Simulation summary

| Formula | Case | Method | Remark | Harmonic wavenumber (intensity-weighted mean) [cm-1] |
|---|---|---|---|---|
| Q³ α-cristobalite SiO2(101) surface (4.9 SiOH nm⁻²) | band of the skeletal bend at CH bonded to two C and Ru (mixed with the antisymmetric Ru-C stretch of CH bonded to two C and Ru; the lower in wavenumber of 2 such; 2 modes per cell) at the reacting site before the step O-Ru(C5H5)* + H2O + H2O → O-Ru(OH)* + CpH + H2O (earlier: RuCp2 binds at O-H and loses Cp as CpH), cell area 1.6 nm² | rev-vdW-DF2 | such values missed their lab check in r2SCAN+rVV10 | 561 |